{"compound": "freestanding Hf0.5Zr0.5O2 membrane with (010) faces and 6 cation layers, derived from the antipolar orthorhombic Pbca polymorph", "system": "indexed with a = 10.0 Å, b = 5.2 Å, c = 5.1 Å, alternating Hf/Zr planes, +3% in-plane biaxial strain, unpassivated", "method": "r²SCAN on r²SCAN+rVV10 geometries", "remark": "not checked against measurements; it may have no barrier to the lower form; only metastable", "vacuum-level difference ΔE_vac between the two sides (absolute value) [eV]": 0.04}